First-principles data

## AgCo (11-20) surface in R-3m, #166, film thickness 9.5 Å
revPBE results
electronic density of states near the Fermi level (within about 0.2 eV): 1.075 states/eV per atom
spin polarization around the Fermi energy: -71.22 %
largest atomic spin magnetic moment: 1.954 μB